* gupeiite (Fe3Si), [001] axis strained uniaxially by -1.6%: PET-OMat-S (machine-learned potential) strain energy Es 1.462 meV atom⁻¹, uniaxial normal stress (compression negative) -2.670 GPa